Computed values

HSE06 run on AlIn₂P₃ in Imm2 finished: net moment = 0.00 μB per atom
r2SCAN run on Pb2WO5 in C2/m finished: electronic permittivity by r2SCAN = 4.20
r2SCAN run on Al₂NbHf₃C₂ in P3m1 finished: density = 9.19 g/cm³, energy above competing phases = 59 meV/atom, cohesive energy = 6.75 eV/atom, states at Fermi level = 0.30 per eV per atom
r2SCAN+rVV10, from the optical spectrum run on HfGe in Pnma finished: plasma energy of the free electrons = 2.67 eV